| Formula | System | Theory | Remark | Result |
|---|---|---|---|---|
| a-InGaZnO (In:Ga:Zn = 1:1:4) | Zn atom (bonded to 4 O; 3.61 Å from the defect) at an O vacancy holding one H (charge -1; as H on metal; the missing O was bonded to 1 In and 3 Zn; nearest metals Zn at 1.6 Å, Zn at 1.8 Å, In at 2.0 Å, Zn at 2.1 Å and Zn at 3.5 Å) | LAK on r²SCAN geometries | such values missed their lab check; a learned potential made the glass; it may ionize in a larger cell; metals trap two of the electrons, and in HSE06 such forms are almost never as stable as charge +1 | electric quadrupole interaction constant C_Q(⁶⁷Zn) -32.4 MHz |
| amorphous In-Zn oxide (In:Zn = 1:5) | Zn atom (bonded to 4 O; 1.91 Å from the defect) at an O vacancy (charge +2; the missing O was bonded to 4 Zn; nearest metals Zn at 1.9 Å, Zn at 2.0 Å, Zn at 2.1 Å, Zn at 2.5 Å and Zn at 2.9 Å) | LAK on r²SCAN geometries | such values missed their lab check; a learned potential made the glass | electric quadrupole interaction constant C_Q(⁶⁷Zn) 21.2 MHz |
| a-InGaZnO (In:Ga:Zn = 1:3:6) | Zn atom (bonded to 4 O; 3.99 Å from the defect) at an O vacancy holding one H (charge -1; as H on metal; the missing O was bonded to 1 In, 2 Ga and 1 Zn; nearest metals Ga at 1.7 Å, Ga at 1.7 Å, Zn at 1.9 Å, In at 2.6 Å and Ga at 3.2 Å) | LAK on r²SCAN geometries | such values missed their lab check; a learned potential made the glass; metals trap two of the electrons, and in HSE06 such forms are almost never as stable as charge +1 | electric quadrupole interaction constant C_Q(⁶⁷Zn) -21.2 MHz |
| a-InGaZnO (In:Ga:Zn = 5:1:6) | Zn atom (bonded to 4 O; 3.92 Å from the defect) at an O vacancy holding two H (charge +2; as one H on metal and a hydroxyl; the missing O was bonded to 1 In, 1 Ga and 1 Zn; nearest metals Zn at 1.7 Å, Ga at 2.0 Å, In at 2.8 Å, Zn at 3.3 Å and Zn at 3.3 Å) | DFT-r2SCAN | such values missed their lab check; a learned potential made the glass | electric quadrupole interaction constant C_Q(⁶⁷Zn) 32.8 MHz; quadrupolar asymmetry parameter ηQ 0.63 |
| amorphous Ga-Zn oxide (Ga:Zn = 1:1) | Zn atom (bonded to 4 O; 3.77 Å from the defect) at interstitial H (charge -1; as H on metal; nearest metals Zn at 1.6 Å, Zn at 1.9 Å, Ga at 2.2 Å, Ga at 3.0 Å and Ga at 3.1 Å) | DFT-r2SCAN | such values missed their lab check; a learned potential made the glass; usually not the lowest form at this charge | electric quadrupole interaction constant C_Q(⁶⁷Zn) -23.5 MHz; quadrupolar asymmetry parameter ηQ 0.36 |
| a-InGaZnO (In:Ga:Zn = 4:1:1) | Zn atom (bonded to 4 O; 3.16 Å from the defect) at interstitial H (charge -1; as H on metal; nearest metals In at 1.9 Å, In at 2.2 Å, In at 2.5 Å, In at 2.6 Å and Zn at 3.2 Å) | LAK on r²SCAN geometries | such values missed their lab check; a learned potential made the glass; usually not the lowest form at this charge; includes a lasting rearrangement of the glass | electric quadrupole interaction constant C_Q(⁶⁷Zn) 7.9 MHz |
| a-In-Zn-O (cation ratio In:Zn = 1:1) | Zn atom (bonded to 4 O at 1.88 to 2.06 Å), non-defective cell, melt-quench realization 4 | DFT-r2SCAN | such values missed their lab check; a learned potential made the glass | electric quadrupole interaction constant C_Q(⁶⁷Zn) -30.8 MHz; quadrupolar asymmetry parameter ηQ 0.18 |
| a-InGaZnO (In:Ga:Zn = 3:1:1) | Zn atom (bonded to 4 O; to 5 O without the defect; 2.22 Å from the defect) at an O vacancy holding one H (charge +1; as H on metal; the missing O was bonded to 1 In and 3 Zn; nearest metals In at 2.0 Å, Zn at 2.1 Å, Zn at 2.2 Å, Zn at 2.7 Å and Zn at 3.2 Å) | HSE06 on r²SCAN geometries | such values missed their lab check; a learned potential made the glass | electric quadrupole interaction constant C_Q(⁶⁷Zn) 27.9 MHz |
| amorphous In-Ga-Zn oxide (In:Ga:Zn = 3:1:2) | Zn atom (bonded to 5 O; to 6 O without the defect; 2.51 Å from the defect) at an O vacancy (charge 0; the missing O was bonded to 1 In and 3 Zn; nearest metals In at 1.7 Å, Zn at 2.0 Å, Zn at 2.3 Å, Zn at 2.5 Å and Zn at 3.4 Å) | HSE06 on r²SCAN geometries | such values missed their lab check; a learned potential made the glass; it may ionize in a larger cell | electric quadrupole interaction constant C_Q(⁶⁷Zn) 26.3 MHz |
| low-density amorphous InGaZnO₄ (5.24 g/cm³) | Zn atom (bonded to 3 O and 1 H; to 4 O without the defect; 2.02 Å from the defect) at an O vacancy holding two H (charge +2; as one H on metal and a hydroxyl; the missing O was bonded to 2 Ga and 1 Zn; nearest metals Ga at 1.8 Å, Zn at 2.0 Å, Ga at 2.7 Å, Zn at 3.1 Å and Zn at 3.6 Å) | DFT-r2SCAN | such values missed their lab check; a learned potential made the glass | electric quadrupole interaction constant C_Q(⁶⁷Zn) 39.8 MHz; quadrupolar asymmetry parameter ηQ 0.48 |
| a-In-Zn-O (cation ratio In:Zn = 1:3) | Zn atom (bonded to 4 O; 3.55 Å from the defect) at an O vacancy holding one H (charge +1; as H on metal; the missing O was bonded to 1 In and 3 Zn; nearest metals Zn at 1.9 Å, Zn at 2.0 Å, In at 2.3 Å, Zn at 2.4 Å and Zn at 3.1 Å) | LAK on r²SCAN geometries | such values missed their lab check; a learned potential made the glass; the sign means little, as η is near 1 | electric quadrupole interaction constant C_Q(⁶⁷Zn) -21.9 MHz |
| amorphous In-Ga-Zn oxide (In:Ga:Zn = 1:2:1) | Zn atom (bonded to 4 O; to 5 O without the defect; 3.51 Å from the defect) at an O vacancy (charge 0; the missing O was bonded to 1 In, 2 Ga and 1 Zn; nearest metals Ga at 1.6 Å, In at 1.6 Å, Zn at 1.9 Å, Ga at 3.2 Å and Ga at 3.2 Å) | DFT-r2SCAN | such values missed their lab check; a learned potential made the glass; includes a lasting rearrangement of the glass; the sign means little, as η is near 1 | electric quadrupole interaction constant C_Q(⁶⁷Zn) 25.6 MHz; quadrupolar asymmetry parameter ηQ 0.94 |
| amorphous In-Ga-Zn oxide (In:Ga:Zn = 2:1:2) | Zn atom (bonded to 4 O; 4.00 Å from the defect) at an O vacancy (charge +2; the missing O was bonded to 2 In and 1 Zn; nearest metals In at 2.1 Å, In at 2.4 Å, Zn at 2.7 Å, Ga at 3.1 Å and Zn at 3.4 Å) | HSE06 on r²SCAN geometries | such values missed their lab check; a learned potential made the glass | electric quadrupole interaction constant C_Q(⁶⁷Zn) 27.4 MHz |
| a-InGaZnO (In:Ga:Zn = 1:3:2) | Zn atom (bonded to 4 O at 1.91 to 2.11 Å), non-defective cell, melt-quench realization 4 | DFT-r2SCAN | such values missed their lab check; a learned potential made the glass | electric quadrupole interaction constant C_Q(⁶⁷Zn) 23.4 MHz; quadrupolar asymmetry parameter ηQ 0.62 |
| a-InGaZnO (In:Ga:Zn = 2:1:1) | Zn atom (bonded to 4 O; 3.27 Å from the defect) at an O vacancy holding one H (charge -1; as H on metal; the missing O was bonded to 1 In and 2 Ga; nearest metals Ga at 1.9 Å, In at 2.0 Å, Ga at 2.7 Å, Zn at 3.1 Å and Zn at 3.3 Å) | HSE06 on r²SCAN geometries | such values missed their lab check; a learned potential made the glass; it may ionize in a larger cell; metals trap two of the electrons, and in HSE06 such forms are almost never as stable as charge +1 | electric quadrupole interaction constant C_Q(⁶⁷Zn) -32.2 MHz |
| a-InGaZnO (In:Ga:Zn = 5:1:3) | Zn atom (bonded to 4 O; 3.32 Å from the defect) at an O vacancy holding two H (charge 0; as two H on metals; the missing O was bonded to 3 In and 1 Ga; nearest metals Ga at 1.9 Å, In at 2.3 Å, In at 2.3 Å, In at 2.4 Å and In at 3.5 Å) | DFT-r2SCAN | such values missed their lab check; a learned potential made the glass | electric quadrupole interaction constant C_Q(⁶⁷Zn) 30.1 MHz; quadrupolar asymmetry parameter ηQ 0.83 |
| amorphous In-Ga-Zn oxide (In:Ga:Zn = 2:2:1) | Zn atom (bonded to 4 O at 1.91 to 2.03 Å), defect-free, quenched sample 4 | DFT-r2SCAN | such values missed their lab check; a learned potential made the glass | electric quadrupole interaction constant C_Q(⁶⁷Zn) -20.5 MHz; quadrupolar asymmetry parameter ηQ 0.44 |
| amorphous In-Ga-Zn oxide (In:Ga:Zn = 2:1:3) | Zn atom (bonded to 4 O; 2.46 Å from the defect) at interstitial H (charge -1; as a hydroxyl; nearest metals Zn at 2.3 Å, Zn at 2.4 Å, Zn at 2.5 Å, In at 2.5 Å and Zn at 2.7 Å) | HSE06 on r²SCAN geometries | such values missed their lab check; a learned potential made the glass; it may ionize in a larger cell; metals trap two of the electrons, and in HSE06 such forms are almost never as stable as charge +1; includes a lasting rearrangement of the glass | electric quadrupole interaction constant C_Q(⁶⁷Zn) 39.5 MHz |
| a-Ga-Zn-O (cation ratio Ga:Zn = 1:2) | Zn atom (bonded to 5 O; 3.26 Å from the defect) at interstitial H (charge -1; as H on metal; nearest metals Zn at 1.6 Å, Zn at 1.8 Å, Ga at 2.8 Å, Ga at 2.9 Å and Ga at 3.1 Å) | DFT-r2SCAN | such values missed their lab check; a learned potential made the glass; usually not the lowest form at this charge | electric quadrupole interaction constant C_Q(⁶⁷Zn) 16.7 MHz; quadrupolar asymmetry parameter ηQ 0.44 |
| a-InGaZnO (In:Ga:Zn = 4:2:3) | Zn atom (bonded to 4 O and 1 H; to 4 O without the defect; 1.96 Å from the defect) at interstitial H (charge -1; as H on metal; nearest metals Ga at 1.6 Å, Zn at 2.0 Å, In at 2.7 Å, Zn at 3.0 Å and Zn at 3.3 Å) | LAK on r²SCAN geometries | such values missed their lab check; a learned potential made the glass; usually not the lowest form at this charge | electric quadrupole interaction constant C_Q(⁶⁷Zn) -20.7 MHz |
| a-Ga-Zn-O (cation ratio Ga:Zn = 1:5) | Zn atom (bonded to 4 O; 3.77 Å from the defect) at interstitial H (charge -1; as a hydroxyl; nearest metals Ga at 2.4 Å, Zn at 2.5 Å, Zn at 2.5 Å, Zn at 2.6 Å and Zn at 3.0 Å) | HSE06 on r²SCAN geometries | such values missed their lab check; a learned potential made the glass; it may ionize in a larger cell; metals trap two of the electrons, and in HSE06 such forms are almost never as stable as charge +1; includes a lasting rearrangement of the glass | electric quadrupole interaction constant C_Q(⁶⁷Zn) -20.9 MHz |